Simulation summary

crystal  system  theory  remark  E_rel w.r.t. monoclinic P21/c bulk and H2O(g) at 0 K [meV per cation]
isolated slab with 8 metal-atom layers built from bulk P42/nmc Hf0.5Zr0.5O2 in the (100) orientation  orientation given in the axes of a 3.6 × 3.6 × 5.2 Å cell, Hf planes alternating with Zr planes, 5 H2O per surface, in-plane cell area 37 Å²  PBEsol on r2SCAN+rVV10 geometries  not checked against measurements; it may have no barrier to the lower form; only metastable  -157.7